F at the Σ13 (31-40)[0001] symmetric tilt grain boundary in hcp Ru (most stable site, one solute atom per 0.83 nm²) was studied in r2SCAN, where its r_min(F–Ru) measured from the solute equals 2.14 angstrom, its q_Bader of the F solute equals -0.70 e, its Hirshfeld magnetic moment of the fluorine solute equals 0.00 μ_B and its Voronoi volume V_V of solute F equals 15.2 Å^3.
F at the Cu(111)/Ru(0001) coincidence interface (most stable site, one solute atom per 0.72 nm², matched at 13:12 surface cells, rotated by 16.1°, Ru strained by -2.7% and -2.7%) was studied in r2SCAN (remark: an idealized interface, with no sites tried inside the Ru), where its r_min(F–Ru) measured from the solute equals 2.15 angstrom, its r_min(F–Cu) measured from the solute equals 2.43 angstrom, its q_Bader of the F solute equals -0.75 e and its Voronoi volume V_V of solute F equals 12.5 Å^3.